Crystal	Space group	Theory	Mass density [g/cm3]	E_compound − E_competing phases [meV/atom]	E_coh per atom [eV atom⁻¹]
Ca2CrVO6	P2_1/c	DFT-PBE	4.30	50	5.81
NaMn3O6	Cmcm	r2SCAN+rVV10	3.93	41	4.95